{"compound": "grain boundary diffusion of Ti in bcc W along the Σ5(210)[001] symmetric tilt boundary", "method": "r2SCAN meta-GGA", "remark": "this method missed its lab check", "segregation energy from its most stable site in bulk W (negative if bound) [eV]": -0.09}
{"compound": "F diffusion along the coherent interface of W(001) with TiN(001)", "system": "matched at 1:1 surface cells, rotated by 0°, TiN strained by 5.9% and 5.9%", "method": "RPBE", "remark": "the same calculation in r2SCAN missed its lab check; an idealized interface; metastable, as the host can rebuild around the defect", "segregation energy from its most stable site in bulk W (negative if bound) [eV]": -1.83}